[r2SCAN meta-GGA] ScMoO4 (P-1): energy of formation = -2.8 eV per atom